Simulation summary

Compound, Theory, Ti-H distance (new bond in the first product) [Å], Ti-H Mayer bond order (new bond in the first product), Hirshfeld charge on the Ti in the first product [e], H-I distance (new bond in the second product) [Å], H-I Mayer bond order (new bond in the second product)
the gas-phase protolysis TiHI3 + H2 → TiH2I2 + HI, ωB97X-D3(BJ), 1.67, 0.98, 0.34, 1.61, 0.99